First-principles data

Crystal; System; Theory; Remark; Result
gaseous HfBr(NMe2)2⁻; singlet, anion of: bromobis(dimethylamido)hafnium; ωB97X-D3(BJ); -; "Hirshfeld charge of the hafnium atom 0.11 e; Hirshfeld charge of the bromine atom -0.39 e; net Hirshfeld charge of each dimethylamido group -0.35 e"
the gas-phase dissociative electron attachment e⁻ + NbOF3 → NbOF2 + F⁻; -; B2GP-PLYP-D3(BJ)//ωB97X-D3(BJ); not checked against measurements; 0 K thermochemical threshold energy 2.86 eV